DFT results

At the r²SCAN level, CmAu (Pnma) shows a heat of formation of -0.81 eV/atom.